Cl_O defect in amorphous InGaZnO4 with a low mass density of 4.75 g cm⁻³, O site with d(O–Ga) = 1.88 Å, d(O–Zn) = 2.01 Å and d(O–In) = 2.26, 2.45 Å in the defect-free cell, ε_F at CBM, μ = ½E(Cl2) and ½E(O2) by HSE06 hybrid DFT (remark: a learned potential made the glass; not checked against measurements; one site in one model) -> E^f (q = +1) 1.93 eV, E^f (q = -1) 1.75 eV
gas-phase reaction Ru(chd)(CO)2 + Si(OH)3(Si(OH)3) → Ru(Si(OH)3)2(chd)(CO)2, second reactant: a molecular model of an oxygen vacancy, which is an Si-Si bond; surface modeled: silica; chd: 1,3-cyclohexadiene by transition-state theory with Eckart tunneling on ωB97M-V//ωB97X-D3(BJ) (remark: not checked against measurements; overstated, as the saddle lies below the reactants) -> log10 of the per-collision reaction probability at 100 °C in the high-pressure limit -4.9, log10 of the per-collision reaction probability at 200 °C in the high-pressure limit -5.5, log10 of the per-collision reaction probability at 300 °C in the high-pressure limit -5.9, log10 of the per-collision reaction probability at 400 °C in the high-pressure limit -6.1
gas-phase dissociation BH2(vinyl) → BH(vinyl) + H by B2GP-PLYP-D3(BJ)//ωB97X-D3(BJ) (remark: not checked against measurements) -> bond cleavage energy at 0 K 4.37 eV
AlN(10-10), with one NH2 on each top Al and one H on each top N, band of the symmetric N-H stretch of weakly hydrogen-bonded NH2 bonded to Al (6 modes per cell), 0.9 nm² cell by rev-vdW-DF2 -> intensity-weighted ⟨ν̃_harm⟩ 3329 cm⁻¹
[Co(HO2)(OH)(H2O)4] species in an aqueous medium, octahedral, quartet, ligand bound by 1 O, protonated at O; ligand, in any protonation state: peroxide by B3LYP-D4/C-PCM with no outer waters -> maximum harmonic vibrational wavenumber 3833 cm⁻¹
CCN(ads) → CN(ads) + C(ads) on mixed-terminated (Al/Rh) RhAl(110) by harmonic transition-state theory on r²SCAN+rVV10//rev-vdW-DF2 (remark: the same calculation in rev-vdW-DF2 missed its lab check on barriers; the surface itself rearranges; a lower path, on which other bonds change too, may exist) -> log10(k_f/s⁻¹) at 200 °C -6.7, log10(k_f/s⁻¹) at 300 °C -3.3, log10(k_f/s⁻¹) at 400 °C -0.9, log10 of the site-normalized backward rate constant in s⁻¹ at unit coverages, 300 °C -1.7
rutile SnO2 [P42/mnm], Co migration by the interstitial mechanism, path: the lowest for long-range travel along one line, charge +2 by DFT (PBEsol) (remark: not checked against measurements) -> migration energy barrier 0.24 eV, migration volume ΔV_m = ∂E_m/∂P 1.4 Å^3
reaction cyclo[C(CH2CH3)(SiH2)CHCHCHCH]* → (EtCp)* + SiH2* on Ni/Si-terminated NiSi(010) (axes b < a < c) by RPBE//rev-vdW-DF2 -> activation barrier relative to the adsorbed reactant 0.69 eV
charge-compensated La/Al co-doped polar orthorhombic Hf0.5Zr0.5O2 (Pca2_1) with La on 3.12% and Al on 3.12% of cation sites and vacancies on 1.56% of O sites, σ = 0, one Hf15Zr15LaAlO63 SQS supercell, coherent polarization reversal with polar/spacer layer exchange by r²SCAN+rVV10 (remark: this method missed its lab check; another path to the same state is lower; real films switch at far lower fields) -> intrinsic coercive field for forward switching, from the steepest slope of the energy path 12.1 MV/cm, intrinsic coercive field from the maximum slope of the switching path, backward 12.8 MV/cm
decomposition of chemisorbed or physisorbed Ti(NH3)I2 to surface-bound Ti(NH2)I2 and H on N/Ti-terminated TiN(100) by RPBE//rev-vdW-DF2 -> activation barrier relative to the adsorbed reactant 0.78 eV
gas-phase dissociative electron attachment e⁻ + SnCl2(OMe) → SnCl(OMe) + Cl⁻ by PBE0-D3(BJ)//ωB97X-D3(BJ) (remark: not checked against measurements) -> thermochemical threshold at 0 K -1.65 eV
Si(110), with one H on each top Si atom, reaction Si-H* + SnCl4 → Si-Cl* + SnHCl3, 1.25 nm² cell by HSE06-D3(BJ)//r²SCAN+rVV10 with a ωB97M-V cluster correction (remark: not checked against measurements) -> reaction energy with the products still adsorbed, referenced to the separated reactants -0.64 eV, reaction energy from the separated reactants to the separated products -0.26 eV, ΔE_des (gaseous product) 0.38 eV